Calculated properties

W4Mn in I4/m, (100) surface, 10.3 Å film; PBEsol+DMFT; maximum PM-phase persistent d-shell moment: 2.938 Bohr magnetons; max. instantaneous d moment: 3.293 Bohr magnetons
Sr8Bi3SbO2 in Amm2; MS-PBEl; harmonic mean of the directional hole effective masses: 0.241 m0